Computed values

r2SCAN+rVV10 run on Au(111) on Ti-ended Ti5Si3(0001) (Mn5Si3 structure) (remark: this method failed its lab check) finished: work of separation = 3.44 J m-2, equilibrium contact angle = 0 °
r2SCAN+rVV10 run on Fm-3m GdSb(100) on P-3m1 Ge2Sb2Te5(0001) (remark: this method failed a lab check: work of separation) finished: work of separation = 0.44 J m-2
r2SCAN+rVV10 run on RhSi(100) [P2_13]/TeO3(10-11) [R-3c] (remark: this method failed a lab check: work of separation) finished: work of separation = 3.36 J m-2
r2SCAN+rVV10 run on Ga(010) bonded to ζ-Fe2N-type W2C(111) finished: work of separation = 2.97 J m-2, equilibrium contact angle = 0 °, interfacial distance = 1.28 angstrom
r2SCAN+rVV10 run on AlN(10-10) [P6_3mc]/Al4CO4(110) [Cmc2_1] finished: work of separation = 1.70 J m-2, shortest interfacial contact distance = 1.85 angstrom, potential step due to the interface dipole = -0.57 eV
r2SCAN+rVV10 run on P-3m1 Pr2O2S(0001) on Cmce LaOS(110) finished: work of separation = 0.83 J m-2, shortest interfacial contact distance = 2.28 angstrom, potential step due to the interface dipole = 0.96 eV
r2SCAN+rVV10 run on Ca2V2O7(001) [P-1]/KMgF3(110) [Pm-3m] finished: work of separation = 0.90 J m-2, shortest interfacial contact distance = 2.10 angstrom, potential step due to the interface dipole = -0.72 eV
r2SCAN+rVV10 run on CuAlS2(110) [I-42d]/InGaSb2(100) [P-4m2] [zincblende (110)] finished: work of separation = 0.32 J m-2, shortest interfacial contact distance = 2.63 angstrom, potential step due to the interface dipole = 0.73 eV
r2SCAN+rVV10 run on I41md NbP(101) on F-43m BeS(110) (remark: this method failed a lab check: work of separation) finished: work of separation = 0.63 J m-2
r2SCAN+rVV10 run on LiC(101) [Immm]/CaO(100) [Fm-3m] finished: work of separation = 0.77 J m-2, shortest interfacial contact distance = 1.88 angstrom, potential step due to the interface dipole = 0.71 eV
r2SCAN+rVV10 run on I4/mmm MoSi2(101) on P3121 Te(10-10) (remark: this method failed a lab check: work of separation) finished: work of separation = 1.73 J m-2
r2SCAN+rVV10 run on Ba2BiSbO6(10-14) [R-3]/AlSb(110) [F-43m] finished: work of separation = 1.38 J m-2, shortest interfacial contact distance = 1.71 angstrom, potential step due to the interface dipole = -0.51 eV
r2SCAN+rVV10 run on TiAlN2(001) [P4/mmm] [rock salt (100)]/HfB2(10-11) [P6/mmm] finished: work of separation = 3.33 J m-2, shortest interfacial contact distance = 2.20 angstrom, CPD = -2.74 eV
r2SCAN+rVV10 run on HfSiO4(110) [I4_1/amd]/AgAlTe2(110) [I-42d] finished: work of separation = 0.59 J m-2, shortest interfacial contact distance = 1.80 angstrom, potential step due to the interface dipole = -0.19 eV
r2SCAN+rVV10 run on I4/mmm ZrAl3(101) on R-3m RbErS2(10-14) (remark: this method failed a lab check: work of separation) finished: work of separation = 1.02 J m-2
r2SCAN+rVV10 run on TiN(001) on HfSi2(101) (C49 structure) finished: work of separation = 1.58 J m-2, metal–substrate work of adhesion Wa (not exceeding 2σ_metal) = 1.58 J m-2, equilibrium contact angle = 97 °, interfacial distance = 2.33 angstrom